DFT results

Compound; Space group; Case; Functional; Result
tetragonal Sc5GeS4; I4/m; -; DFT-r2SCAN; minimum over directions of the phonon-limited resistivity ρ at 300 K (r2SCAN, with SOC correction if any) 23.41 μΩ·cm
orthorhombic Ti4AgIn; Cmmm; -; DFT-r2SCAN; minimum over directions of the phonon-limited resistivity ρ at 300 K (r2SCAN, with SOC correction if any) 34.46 μΩ·cm
tetragonal BaRh2Ga2; I4/mmm; spin-orbit: if heavy; DFT-r2SCAN; "minimum over directions of the phonon-limited resistivity ρ at 300 K (r2SCAN, with SOC correction if any) 20.66 μΩ·cm; ρ_max/ρ_min over directions (r2SCAN, SOC-corrected where applicable) 1.49; r2SCAN Ziman electron-phonon resistivity at 77 K, SOC-corrected where applicable 4.79 μΩ·cm; (1/ρ)(dρ/dT) of the phonon-limited resistivity at 300 K in r2SCAN with any SOC correction 0.345 % per K; Drude relaxation time at 300 K 9.0 fs; r2SCAN plasma frequency 4.84 eV"
orthorhombic YZn11Al; Imm2; spin-orbit: if heavy; DFT-r2SCAN; "minimum over directions of the phonon-limited resistivity ρ at 300 K (r2SCAN, with SOC correction if any) 8.61 μΩ·cm; ρ_max/ρ_min over directions (r2SCAN, SOC-corrected where applicable) 1.61; r2SCAN Ziman electron-phonon resistivity at 77 K, SOC-corrected where applicable 2.03 μΩ·cm; (1/ρ)(dρ/dT) of the phonon-limited resistivity at 300 K in r2SCAN with any SOC correction 0.355 % per K; τ_Drude (300 K, r2SCAN, SOC-corrected where applicable) 12.2 fs; plasma energy ħω_p calculated with r2SCAN, including any SOC shift 5.90 eV"